DFT results

Zr3O2 (Cmc21) by DFT-r2SCAN => atomic volume 14.7 A^3/atom
NbO2F (R3) by DFT-r2SCAN => atomic volume 18.4 A^3/atom
V4Nb4Sr5Na3O24 (C2) by DFT-r2SCAN => atomic volume 12.0 A^3/atom
MnOCl (P21/m) by r²SCAN+rVV10 => atomic volume 16.4 A^3/atom
Ag2AlO4B (P-3) by DFT-r2SCAN => atomic volume 11.2 A^3/atom
MoCoSrN3 (Cc) by r²SCAN+rVV10 => atomic volume 14.7 A^3/atom
Tc2Nb2Ba3O12 (Pn-3m) by DFT-HSE06 => atomic volume 13.5 A^3/atom
PtSb2S4 (C2/m) by r²SCAN+rVV10 => atomic volume 25.1 A^3/atom